First-principles data

amorphous InGaZnO$_{4}$ (a-InGaZnO$_{4}$), Ga atom (bonded to 4 O; to 5 O without the defect; 2.29 Å from the defect) at an O vacancy (charge +2; the missing O was bonded to 1 In, 1 Ga and 1 Zn; nearest metals In at 2.1 Å, Ga at 2.3 Å, Zn at 2.4 Å, In at 3.0 Å and In at 3.4 Å) by r2SCAN (remark: not checked against measurements; a learned potential made the glass; without the cell's charged background, about 0.2 eV higher per unit of positive charge; with the core hole its sign may differ) => initial-state Ga 1s binding-energy shift (relative to its element's mean in the defect-free film) 0.53 eV, initial-state Ga 1s binding-energy shift (relative to the same atom without the defect) 0.42 eV